Computed values

* trigonal AcCoOsO6 (space group P312, #149), neutral vacancy on the O sublattice (VO), supercell of 27 atoms: r2SCAN+rVV10 density of states within about 0.4 eV of the Fermi energy 0.250 states/eV per atom, maximum site-projected spin moment 1.477 Bohr magnetons
* Sr2In3 (space group C2/m), Pb substituting for In (site 1 of 3), 1 in 18: hybrid DFT (HSE06) density of states within about 0.4 eV of the Fermi energy 0.567 states/eV per atom
* Ga2PSb (space group P3m1), (11-20) surface, 4.1 Å film: r2SCAN+rVV10 theoretical minimum direct energy gap 1.839 eV
* monoclinic Ba2SiO2S2 (space group P21/m, #11), Cl atom occupying a S lattice site (ClS) (5-fold site), 1-in-8 replacement: DFT-LDA net spin magnetization integrated over the cell 0.999 Bohr magnetons, maximum site-projected spin moment 0.187 Bohr magnetons
* cubic SrAgBi(110) (space group F-43m, #216), d_slab = 7.5 Å: DFT (r2SCAN) γ_surf 0.57 J m-2
* tetragonal LaRhP(110) (space group I41md, #109), d_slab = 5.8 Å: DFT (PBEsol) γ_surf 1.26 J m-2
* monoclinic Mg2Zn3S2Te3 (space group Cm, #8), neutral vacancy on the Zn sublattice (VZn) (site 2 of 3), supercell of 30 atoms: DFT (r2SCAN) average outward displacement of the defect's nearest neighbors 0.115 Å, max. displacement of host atoms 0.354 Å
* Co2Fe (space group I4/mcm): PBEsol+DMFT largest screened d-shell local moment in the paramagnetic phase 1.124 Bohr magnetons, largest instantaneous d-shell moment m_inst 2.045 Bohr magnetons, mass enhancement m*/m 2.495
* tetragonal Co4NiSi5 (space group P4/m, #83), neutral Si-on-Co antisite (SiCo), supercell of 30 atoms: DFT (PBEsol) (remark: doubtful) net spin magnetization integrated over the cell 0.000 Bohr magnetons
* orthorhombic Sc4CSe3 (space group Cmmm, #65): PET-MAD-S 1.6 (machine-learned potential) compression modulus 89 GPa
* triclinic Hf4S4SeTe3 (space group P1, #1): r2SCAN+D3(BJ) a-axis lattice constant 3.758 Å, b 6.506 Å, c 13.19 Å
* CaBiO2I (space group Cmcm), F substituting for O, 1 in 12: SevenNet-0 (machine-learned potential) substitutional energy -0.76 eV
* purple plague (AuAl2), Ni atom occupying an Au lattice site (NiAu), 1-in-8 replacement: vdW-DF-C09 density of states within about 0.4 eV of the Fermi energy 0.307 states/eV per atom
* Sc2Co3Pt (space group P63/mmc), neutral Sc vacancy, 36-atom cell, from the pure elements: DFT (r2SCAN) (remark: doubtful: it includes the strain energy of another functional's geometry) energy of formation 2.62 eV
* MgPb3S4 (space group R-3m), (11-20) surface, 6.1 Å film: hybrid DFT (HSE06) electron affinity χ 4.10 eV
* Zn6S5Te (space group C2), neutral S vacancy (site 3 of 3), 36-atom cell, from the pure elements: hybrid DFT (HSE06) (remark: doubtful: it includes the strain energy of another functional's geometry) energy of formation 3.46 eV
* Ti2AlC MAX phase (space group P63/mmc, #194), Si atom occupying a Ti lattice site (SiTi), 1-in-16 replacement: DFT-LDA density of states within about 0.4 eV of the Fermi energy 0.424 states/eV per atom
* Ta3Nb2N5 (space group P-6m2): PET-MAD-S 1.6 (machine-learned potential) elastic stiffness constant C44 208.8 GPa, Poisson's ratio νH in the Hill approximation 0.186
* tetragonal VPd3Au12 (space group P4/mmm, #123), Zn atom occupying a Pd lattice site (Zn(Pd)) (site 2 of 2), 1-in-6 replacement: DFT (PBEsol) substitutional energy -0.18 eV
* tetragonal V4CrTe4 (space group I4/m, #87): PBEsol+DMFT theoretical electronic band gap 0.00 eV
* rhombohedral InGa6P3As4 (space group R3m, #160), Fe atom occupying a Ga lattice site (FeGa) (site 1 of 6), 1-in-18 replacement: r2SCAN+rVV10 net spin magnetization integrated over the cell 5 Bohr magnetons, maximum site-projected spin moment 3.604 Bohr magnetons
* Mg3Hf3Zr (space group P63/m), neutral Zr-on-Mg antisite, 28-atom cell: DFT (PBEsol) density of states within about 0.4 eV of the Fermi energy 0.867 states/eV per atom
* hexagonal LiBeAs(11-20) (space group P63mc, #186), d_slab = 3.8 Å: DFT (r2SCAN) γ_surf 0.75 J m-2
* orthorhombic LiAgMn2Zr2S8 (space group Imm2, #44): BEEF-vdW (remark: not the ground state; doubtful: it includes the strain energy of another functional's geometry) formation energy -1.08 eV per atom
* monoclinic Au8In(100) (space group C2/m, #12), d_slab = 12.9 Å: HSE12s (remark: doubtful: it includes the strain energy of another functional's geometry) γ_surf 0.92 J m-2
* tetragonal Sr8PtBi5 (space group I-4, #82), neutral vacancy on the Bi sublattice (VBi) (site 2 of 2), 28-atom supercell, referenced to the pure elements: r2SCAN+D3(BJ) (remark: doubtful: it includes the strain energy of another functional's geometry) energy of formation 1.62 eV
* rhombohedral Ge4SnSiN8 (space group R3m, #160): r2SCAN+D3(BJ) (remark: doubtful: it includes the strain energy of another functional's geometry) formation energy -0.18 eV per atom
* cubic Sr4AgAu3Bi4 (space group P-43m, #215): DFT (r2SCAN) shear modulus (VRH average) 17.92 GPa, Young's modulus E in the Hill approximation 47.77 GPa, mixing enthalpy with respect to F-43m SrAuBi and F-43m SrAgBi 2.271 meV atom⁻¹, Poisson's ratio νH in the Hill approximation 0.333, isotropic aggregate VP 2.885 km s⁻¹, transverse elastic wave velocity in the polycrystal 1.445 km s⁻¹
* tetragonal TiZnIn2 (space group P4/mmm, #123): DFT-LDA density of states within about 0.4 eV of the Fermi energy 0.440 states/eV per atom
* monoclinic Pd2NiF8(100) (space group C2/m, #12), d_slab = 13.4 Å: WC (remark: not the ground state) work function Φ 6.78 eV
* normal spinel magnesium aluminate, Hg atom occupying an Al lattice site (HgAl), 1-in-16 replacement: DFT (r2SCAN) (remark: doubtful) substitutional energy 10.08 eV
* zinc-blende InAs (space group F-43m), Zr substituting for In, 1 in 27: vdW-DF3-opt1 (remark: doubtful) substitutional energy -0.03 eV